DFT results

We ran HSE06 on Mg on Hf's site next to Ta on Hf's site in HfO2 (Pca21) (charge -2, spin 1/2, about C1 symmetry, nucleus: Ta with 7 O at 1.94 to 2.40 Å, part of the defect and with the most spin) (remark: transition-metal guests' couplings missed their lab check; the electron may be partly the host's own; the orbital term is left out, and may be large; the isotropic part lacks core polarization; in a test radical the isotropic part was over 25% off the all-electron value) and found that its anisotropic hf constant b(¹⁸¹Ta) (defined by A∥ = a + 2b) is -72.0 MHz.